Simulation summary

crystal & space group & functional & calculated band gap [eV] \\
\hline
Zr2Pd & Fmmm & r2SCAN meta-GGA & 0.00 \\